Calculated properties

- low-density a-InGaZnO4 (ρ = 5.53 g/cm³), Zn atom (bonded to 4 O; 3.72 Å from the defect) at interstitial H (charge +1; as a hydroxyl; nearest metals In at 2.6 Å, In at 2.6 Å, Ga at 2.8 Å, Zn at 3.1 Å and In at 3.1 Å): HSE06 on r2SCAN geometries (remark: such values missed their lab check; a learned potential made the glass; includes a lasting rearrangement of the glass) ⁶⁷Zn NQCC (C_Q) -23.1 MHz